Simulation summary

We ran r²SCAN+rVV10 on TiFe4Au (F-43m) (remark: doubtful) and found that its magnetization M is 1.48 Bohr magnetons per atom.
When 1T-VSe2 (P-3m1) is calculated with GGA-PBEsol, the magnetization M is 0.24 Bohr magnetons per atom.
When Ca1 Cr1 Mn1 P2 (I-4m2) is calculated with HSE (remark: doubtful: it relaxed to a cell whose proportions differ from the given one's by over 8%), the magnetization M is 1.25 Bohr magnetons per atom.
When Cd3 Mn1 O4 (Pmmm) is calculated with WC (remark: not the ground state), the magnetization M is 0.61 Bohr magnetons per atom.
When Fe1 O4 Ta1 (I-4m2) (under biaxial strain of -1.2% in the (001) plane) is calculated with r²SCAN+rVV10, the magnetization M is 0.00 Bohr magnetons per atom.
We ran HSE12s on Gd1 K1 O2 (R-3m) and found that its magnetization M is 1.75 Bohr magnetons per atom.
When Au1 Fe1 Ni1 (I4mm) is calculated with LDA (VWN), the magnetization M is 1.10 Bohr magnetons per atom.
We ran r²SCAN+rVV10 on Cl5 Co1 F1 Sn1 (P1) (under 0.5 GPa) and found that its magnetization M is 0.38 Bohr magnetons per atom.
When F6 Fe1 In1 (P-1) (uniaxially strained by -1.5% along [11-20]) is calculated with PBEsol0, the magnetization M is 0.00 Bohr magnetons per atom.
We ran BEEF-vdW on Cr1 O2 S3 Sb2 (I4/mmm) and found that its magnetization M is 0.34 Bohr magnetons per atom.
We ran GGA-PBEsol on C1 Fe2 Ga1 (C2/m) (remark: not the ground state; doubtful: it relaxed to a cell whose proportions differ from the given one's by over 8%) and found that its magnetization M is 0.41 Bohr magnetons per atom.
We ran HSE12 on Mg1 Mn1 Pt2 (Pmmm) and found that its magnetization M is 0.00 Bohr magnetons per atom.